r2SCAN meta-GGA run on Sc3HfZr2 [Pmmn] finished: width of the hyperbolic region = 0.00 eV, mean interband ε″ (800–2500 nm) = 46
r2SCAN meta-GGA run on Ca₄ScAg₅ [P4/mmm] finished: width of the hyperbolic region = 0.00 eV, mean interband ε″ (800–2500 nm) = 17
r2SCAN meta-GGA run on Nd2Cu2Cd [P4/mbm] finished: width of the hyperbolic region = 0.00 eV, mean interband ε″ (800–2500 nm) = 40
r2SCAN meta-GGA run on Pd₅InBi [P4/mmm] finished: width of the hyperbolic region = 0.00 eV, mean interband ε″ (800–2500 nm) = 54
r2SCAN meta-GGA run on SrIn₄Ga₂ [Cmmm] finished: width of the hyperbolic region = 0.00 eV, mean interband ε″ (800–2500 nm) = 60
r2SCAN meta-GGA run on Y₃Pt₂Zn [P4/mmm] finished: width of the hyperbolic region = 0.00 eV, mean interband ε″ (800–2500 nm) = 35
r2SCAN meta-GGA run on YNiCu₃ [Cmcm] finished: width of the hyperbolic region = 0.00 eV, mean interband ε″ (800–2500 nm) = 36
r2SCAN meta-GGA run on V₂MoRu [P4/mmm] finished: width of the hyperbolic region = 0.00 eV, mean interband ε″ (800–2500 nm) = 68
r2SCAN meta-GGA run on La₂ZrAu₃Al₄ [P-4m2] finished: width of the hyperbolic region = 0.00 eV, mean interband ε″ (800–2500 nm) = 37
r2SCAN meta-GGA run on Mg₅AgSn₄ [P4/mmm] finished: width of the hyperbolic region = 0.00 eV, mean interband ε″ (800–2500 nm) = 36
r2SCAN meta-GGA run on Ta₅Mo₄ [P-3m1] finished: width of the hyperbolic region = 0.00 eV, mean interband ε″ (800–2500 nm) = 34
r2SCAN meta-GGA run on Au₈GaSb₂ [C2/m] finished: width of the hyperbolic region = 0.00 eV, mean interband ε″ (800–2500 nm) = 55